| Crystal | Symmetry | Case | Theory | Remark | Result |
|---|---|---|---|---|---|
| InGaZnO4 | P2/m | Mg on Zn's site next to a vacancy of In, with its cations ordered, on the In site with 6 O neighbours at a mean 2.19 Å, net spin 2 μB at charge -1 and 1 μB at charge -2 | HISS | the same atoms are lower as another defect; such values missed their lab check | vertical emission energy for radiative electron capture at charge state -1 0.82 eV; vertical photoionization energy for electron emission from charge state -2 3.46 eV; vertical emission energy for radiative hole capture at charge state -2 0.58 eV; vertical photoionisation energy for hole release from charge state -1 3.23 eV |
| gaseous SeI2 | - | name: selenium diiodide | binary-encounter-Bethe (BEB) theory on G0W0 levels//ωB97X-D3(BJ) | not checked against measurements | ⟨σ_ion v⟩ for Maxwellian electrons at kT_e = 2 eV 9.9e-16 m³/s; ⟨σ_ion v⟩ for Maxwellian electrons at kT_e = 3 eV 6.6e-15 m³/s; ⟨σ_ion v⟩ for Maxwellian electrons at kT_e = 5 eV 3.5e-14 m³/s; ⟨σ_ion v⟩ for Maxwellian electrons at kT_e = 10 eV 1.5e-13 m³/s |
| 4H-SiC | P63mc, hexagonal | F-Ga pair (F_{C}–Ga_{Si}), 4H polytype, charge +1, spin 1/2, on the hexagonal site of Si and the quasi-cubic site of C, about C1 symmetry, nucleus: Si with 3 C at 1.85 to 1.86 Å, with the most spin | DD-PBE0 on HSE06 geometries | this charge is never the stable one | atomic spin population (Voronoi partitioning) 0.380 electrons |
| decomposition of surface-bound MoO2Cl2 to surface-bound MoOCl2 and O on Mo(321) with 5.4 coadsorbed Si atoms per nm² | - | supercell area of 1.11 nm² | optB88-vdW//rev-vdW-DF2 | the same calculation in rev-vdW-DF2 missed its lab check on clean surfaces' barriers; it may split as it lands | activation barrier relative to the adsorbed reactant 0.35 eV |
| NH4⁺-assisted cleavage by F⁻ of the Ge–Si bond in a GeH3-SiH3 cluster representing SiGe in water | - | with 3 extra waters treated explicitly, 1 mol L⁻¹ preassembled etchant, direct pathway involving no adduct | r2SCAN-D4/SMD//B3LYP-D4 | this method missed its lab check; the change with temperature is unreliable; rough, as its top isn't a saddle; ωB97M-V's barriers for Ge and SiGe are far above those from measured etch rates | lg(k/s⁻¹) per bond from Eyring theory at 80 °C and c(preassociated etchant) = 1 mol/L -13.5 |
| conversion of [Ge(C3H2O4)(OH)3(H2O)]⁻ by C3H4O4 into [Ge(C3H2O4)2(OH)(H2O)]⁻ plus 2 H2O in aqueous solution | - | ligand, in any protonation state: malonate | ωB97M-V/SMD//B3LYP-D4 with 12 explicit outer waters | not checked against measurements, and ωB97M-V/SMD's mean absolute error on binding constants is 2.5 log units | log Keq at 25 °C 6.2; standard Gibbs free energy change for the reaction at 25 °C -35.2 kJ mol⁻¹ |
| pristine Ru(0001) slab | - | loss peak (mostly the symmetric stretch of H bonded to Ru and Si) in the infrared difference spectrum (after less before, reacting groups only, field normal to the surface, 20 cm-1 line width) of the step SiH3* → SiH2* + H* (earlier: SiH4 dissociates at its bond to H), 1.0 nm² surface cell | r2SCAN+rVV10 | such values missed their lab check in r2SCAN+rVV10; other bonds also changed, which the equation doesn't show; the product may have lower forms | harmonic frequency 1789 cm^-1 |
| amorphous ternary oxide containing gallium and zinc in a mole ratio of 1 to 1 | - | O atom (neighbours Ga at 1.84 Å (which has 4 O), Zn at 1.93 Å (4 O), Zn at 2.12 Å (4 O), Zn at 2.20 Å (4 O)), defect-free quenched configuration #8, spectral broadening 1 eV, measured ZnO peak used as the energy calibration standard | LAK with a full core hole on r2SCAN geometries | not checked against measurements; a learned potential made the glass | maximum cross-section σ_max of the 1st of 2 O K-edge absorption peaks 1.38 Mb; O K-edge XAS peak cross-section (peak 2 of 2) 0.43 Mb |
| attack of acetic acid on the Si-N bond of the silicon nitride model cluster Si(NHSiH3)2(OH)-NHSiH3 in aqueous solution, cleaving that bond | - | 1 M etchant, 3 more waters treated explicitly, associative channel | r2SCAN-D4/SMD//B3LYP-D4 | this method missed its lab check; ωB97M-V's Si-N barriers are far below those from measured etch rates | ΔG‡ at 25 °C (maximum rise in G from the reactants or any prior minimum) 49.8 kJ mol⁻¹; log10(k_Eyring/s⁻¹) per bond at 25 °C with 1 mol/L etchant 4.1 |
| w-AlN with 6.25% Si and 2.08% compensating vacancies on the cation sublattice | - | (0001) thin film, in-plane biaxial strain 0%, one Al44Si3N48 quasirandom supercell, homogeneous ferroelectric switching along the path through the planar h-BN-like configuration | r²SCAN | not checked against measurements | activation barrier for ferroelectric switching 412.6 meV per formula unit; energy difference between the reversed and initial states at fixed dopant positions -0.3 meV per formula unit; half the switched polarization along c 136.4 μC/cm² |
| reaction IrCp(CO)2* + O* → Ir(CO)2* + cyclo[CH(O)CHCHCHCH]* on Ir(111) precovered with 5.0 O per nm² | - | supercell area of 1.61 nm² | harmonic transition-state theory on RPBE//rev-vdW-DF2 | an adsorbate's ring lies on the surface, and has nearly left its metal; the barrier may be too low, as DFT didn't follow the whole path; DFT didn't follow the whole path; may be too fast, as any rise to the separated fragments isn't counted | log₁₀(k1/s⁻¹), forward step, per site with θ = 1 for each adsorbed reactant, T = 200 °C 1.9; log₁₀(k1/s⁻¹), forward step, per site with θ = 1 for each adsorbed reactant, T = 300 °C 4.0; log₁₀(k1/s⁻¹), forward step, per site with θ = 1 for each adsorbed reactant, T = 400 °C 5.4 |
| in-plane Cl diffusion at the Rh(111)/TiN(111) coincidence interface (Ti-terminated TiN) | - | commensurate 16:13 interface supercell, rotated 13.9°, TiN strained -0.4%/-0.4% | RPBE | the same calculation in r2SCAN missed its lab check; an idealized interface | segregation energy relative to the most stable site in bulk Rh (negative = favourable) -0.91 eV |